Computed values

TaC (space group Fm-3m), free-standing 0.22 nm thick (100) film, 1 atomic layer
functional: DFT-r2SCAN
remark: magnetic here, unlike the bulk, perhaps spuriously
largest local magnetic moment on any atom: 0.68 μ_B
minimum local magnetic moment (negative if antiparallel to the largest): -0.06 μ_B
signed sum of atomic magnetic moments in the 2-atom cell: 0.62 μ_B